Simulation summary

AuPdPtSc [I-4m2]; r²SCAN; bulk modulus K 169 GPa
Y4AgSe3 [Cmmm]; r²SCAN; bulk modulus K 74 GPa
Cu2Y2Zn [Immm]; r²SCAN; bulk modulus K 79 GPa
Ca4N8Nb3Sc [R-3m]; r²SCAN; bulk modulus K 193 GPa
CoFeS2 [Aem2]; r²SCAN+rVV10; bulk modulus K 35 GPa
NbVW [Imma]; r²SCAN; bulk modulus K 229 GPa
CoRu2Ir9 [P4/mmm]; r²SCAN; bulk modulus K 350 GPa
Pd2SiSnSr [P4/nmm]; r²SCAN; bulk modulus K 93 GPa